When Al6Co [Cmcm] is calculated with r²SCAN, the hyperbolic bandwidth is 0.00 eV and the ⟨ε2^inter⟩ (800–2500 nm) is 69.